Simulation summary

Within DFT-r2SCAN, F3 Rb2 [Cmc2₁] is found to have an energy above the hull (EAH) of 50 meV/atom, a cohesive energy per atom of 3.15 eV atom⁻¹ and a density ρ of 3.81 g cm⁻³.
Within r2SCAN shifted to the HSE06 gap, Cs2KGaH6 [Fm-3m] is found to have a static refractive index n(0) of 1.87, an electronic part of the relative permittivity (εel) of 3.50, a refractive index at a wavelength of 589 nm of 1.93, an Abbe number of 21, a direct absorption onset at α = 1 μm⁻¹ of 4.18 eV and a computed absorption onset relative to the band gap of 1.34 eV.